DFT results

At the r²SCAN level, 2H-silver gallate shows a heat of formation of -1.42 eV/atom.
At the r²SCAN level, rhombohedral Fe<sub>2</sub>GaIrO<sub>6</sub> (R3) shows a heat of formation of -1.48 eV/atom.
At the GGA-PBE level, hexagonal DyPdCd (P-62m) shows a heat of formation of -0.70 eV/atom.
At the r²SCAN+rVV10 level, NaLiTl2Se4 (I-4) shows a heat of formation of -0.67 eV/atom.
According to GGA-PBE, orthorhombic Cs<sub>4</sub>EuMgTe<sub>4</sub> (I222) has a heat of formation of -1.17 eV/atom.
At the GGA-PBE level, Li5GdBi3 (R-3m) shows a heat of formation of -0.58 eV/atom.
According to r²SCAN, tetragonal Sr<sub>2</sub>NiO<sub>2</sub>Cl<sub>2</sub> (I4/mmm) has a heat of formation of -2.43 eV/atom.
According to r²SCAN, Li2ZnSiO4 (Pc) has a heat of formation of -2.50 eV/atom.
According to r²SCAN+D4, trigonal Ge<sub>2</sub>As<sub>4</sub>Te<sub>3</sub> (P-3m1) has a heat of formation of 0.02 eV/atom.
According to r²SCAN, Na2BrCl3 (C2/m) has a heat of formation of -1.41 eV/atom.
At the r²SCAN level, tetragonal Dy<sub>2</sub>Pd<sub>2</sub>Pb (P4/mbm) shows a heat of formation of -0.92 eV/atom.
According to r²SCAN, orthorhombic BaSr<sub>2</sub>Fe<sub>2</sub>N<sub>4</sub> (Immm) has a heat of formation of -0.66 eV/atom.